First-principles data

When Si: silicon with 1 C, 1 F and 1 H added, and 3 Si removed, in charge state −1, structure 0cfb68 is calculated with r2SCAN, the energy from the start is -2.94 eV.

When SiO2: α-quartz with 1 O and 1 P added, and 1 Si removed, in charge state +1, structure 3d19b7 is calculated with PBEsol, the energy from the start is -2.35 eV.

We ran PBEsol on HfO2: monoclinic HfO2 with 1 Si and 2 H added, and 1 Hf and 1 O removed, in charge state −2, structure e6808a and found that its energy from the start is -1.44 eV.